{"formula": "a-InGaZnO4 (cooling rate 3 K/ps)", "case": "Ga atom (bonded to 4 O; 3.43 Å from the defect) at an O vacancy holding one H (charge +1; as H on metal; the missing O was bonded to 2 In and 1 Ga; nearest metals Ga at 1.8 Å, In at 2.0 Å, In at 2.4 Å, Zn at 3.2 Å and Zn at 3.3 Å)", "xc": "DFT-r2SCAN", "remark": "such values missed their lab check; a learned potential made the glass; the sign means little, as η is near 1", "⁷¹Ga quadrupolar coupling constant C_Q [MHz]": 16.7, "quadrupole asymmetry parameter η": 0.91}